YScPd (P31m, No. 157), neutral antisite scandium on the yttrium sublattice, 27-atom supercell by r²SCAN+D3(BJ)-ATM → DOS near EF (about ±0.4 eV) 0.998 states/eV per atom
In5N2PAs2 (Imm2), (100) surface, 5.9 Å film by GGA-PBEsol → ionization potential 4.92 eV
Rh3NiGa2 (P-3m1) by r²SCAN → net spin moment 0.30 μ_B/atom
Ga₄NPAs₂ (Amm2, No. 38) by GGA-PBEsol → DOS near EF (about ±0.4 eV) 0.137 states/eV per atom
Ba2MgGa4Al3 (C222), Pb substituting for Ga (site 3 of 3), 1 in 12 by LDA → DOS near EF (about ±0.4 eV) 0.312 states/eV per atom
Sr2TiAlO6 (Fm-3m), neutral Ti vacancy, 40-atom cell by r²SCAN → DOS near EF (about ±0.4 eV) 0.742 states/eV per atom
TiFe2Al5 (I4/mmm), Ge substituting for Al (13-fold site), 1 in 20 by r²SCAN (remark: doubtful: the cells may differ in a second way, such as a distortion that only some of them made, so their differences needn't come from the stated change) → substitution energy 0.65 eV
BaNiO₃ (P6₃mc, No. 186), tungsten substituting for nickel, 1 of 6 replaced by GGA-PBEsol → total magnetic moment per cell 2 μB, maximum local spin moment 1.353 μB